First-principles data

gas-phase reaction Ti(NMe2)3(dmae) → Ti(NMe2)3 + dmae, dmae: 2-dimethylaminoethoxo; r²SCAN-D4//PBE0-D3(BJ) (remark: not checked against measurements); BDE_298 417.6 kJ mol⁻¹
gas-phase reaction VF4 → VF3 + F; ωB97M(2)//PBE0-D3(BJ); BDE_298 455.1 kJ mol⁻¹
gas-phase reaction TaF4(NMe2) → TaF4 + NMe2; PBE0-D3(BJ) (remark: not checked against measurements); BDE_298 343.3 kJ mol⁻¹; reaction entropy at 298 K and 1 bar 185 J/(mol K)
gas-phase reaction Ni(CO)3(OH2) → Ni(CO)2(OH2) + CO; ωB97M(2)//PBE0-D3(BJ) (remark: this method missed its lab check); BDE_298 128.5 kJ mol⁻¹
the gas-phase reaction BiBr → Bi + Br; ωB97M(2)//PBE0-D3(BJ) (remark: not checked against measurements; spin-orbit coupling is treated only roughly); BDE_298 247.7 kJ mol⁻¹
gas-phase reaction SnMe3I → SnMe2I + Me; ωB97M(2)//PBE0-D3(BJ); BDE_298 291.6 kJ mol⁻¹
the gas-phase reaction Mg(iPr-amd)2 → Mg(iPr-amd) + iPr-amd, iPr-amd: N,N'-diisopropylacetamidinato; ωB97M(2)//PBE0-D3(BJ) (remark: not checked against measurements); BDE_298 438.6 kJ mol⁻¹
gas-phase reaction RhCp(vtms)(CO) → RhCp(vtms) + CO, vtms: vinyltrimethylsilane; r²SCAN-D4//PBE0-D3(BJ) (remark: not checked against measurements); BDE_298 197.2 kJ mol⁻¹
gas-phase reaction PbF3 → PbF2 + F; PBE0-D3(BJ); BDE_298 145.7 kJ mol⁻¹; reaction entropy at 298 K and 1 bar 119 J/(mol K)
gas-phase reaction HfCl3(NH2) → HfCl2(NH2) + Cl; ωB97M(2)//PBE0-D3(BJ) (remark: not checked against measurements); BDE_298 506.0 kJ mol⁻¹
the gas-phase reaction ScCp2(hmds) → ScCp2 + hmds, hmds: bis(trimethylsilyl)amido; ωB97M(2)//PBE0-D3(BJ) (remark: not checked against measurements); BDE_298 430.9 kJ mol⁻¹
gas-phase reaction MgCp2(NMe3) → MgCp2 + NMe3; r²SCAN-D4//PBE0-D3(BJ) (remark: not checked against measurements); BDE_298 14.4 kJ mol⁻¹
gas-phase reaction RuCpEt(CO)2 → RuEt(CO)2 + Cp; PBE0-D3(BJ) (remark: not checked against measurements); BDE_298 359.1 kJ mol⁻¹; reaction entropy at 298 K and 1 bar 209 J/(mol K)
gas-phase reaction InH2I → InH2 + I; r²SCAN-D4//PBE0-D3(BJ) (remark: not checked against measurements); BDE_298 292.6 kJ mol⁻¹
the gas-phase reaction Ru(CO)4(OH2) → Ru(CO)4 + H2O; PBE0-D3(BJ) (remark: this method missed its lab check); BDE_298 31.2 kJ mol⁻¹; reaction entropy at 298 K and 1 bar 133 J/(mol K)
gas-phase reaction MoOCl3 → MoCl3 + O; PBE0-D3(BJ) (remark: not checked against measurements); BDE_298 567.3 kJ mol⁻¹; reaction entropy at 298 K and 1 bar 131 J/(mol K)